DFT results

We ran r2SCAN on a Zn atom (bonded to 4 O; 2.96 Å from the defect) at interstitial H (charge +1; as a hydroxyl; nearest metals In at 2.6 Å, In at 2.7 Å, Zn at 2.8 Å, Zn at 3.0 Å and In at 3.1 Å) in a-InGaZnO₄ at a low density of 5.53 g/cm³ (remark: such values missed their lab check; a learned potential made the glass) and found that its ⁶⁷Zn quadrupole coupling C_Q (eQV_zz/h) is -24.1 MHz and its quadrupolar asymmetry is 0.62.